Simulation summary

otherwise H-terminated Si(110), reaction SiCl3* + H* → SiCl2* + HCl(g) (elimination from an adsorbed fragment; the group's Cl leaves with the other site's H, and its Si atom bonds to that site) at two bonded surface atoms (Si-SiCl3 and Si-H), 1.25 nm² cell / r²SCAN+rVV10 / length of the new Si-Si bond in the product 2.34 Å
clean Si₀.₅Ge₀.₅(001)-(2×1) with ain-plane = a_Si (ε = −2.0%), reaction SiH4(g) → SiH3* + H* (dissociative adsorption; SiH3 goes to the Si atom and H to the Ge atom) at the two atoms of one dimer (bare Si and bare Ge), 2.36 nm² cell / r²SCAN+rVV10 (remark: one random arrangement of the alloy) / interatomic distance of the newly created Si-Si bond in the reaction product 2.33 angstrom / length of the newly formed H-Ge bond in the product 1.54 angstrom